Simulation summary

* ordered Ta₀.₆₂₅Nb₀.₃₇₅ (P4/mmm): MS-PBEl (remark: doubtful: it includes the strain energy of another functional's geometry) formation energy 0.00 eV/atom
* MgBiSbF₈ (Cm): DFT (LDA) formation energy -2.73 eV/atom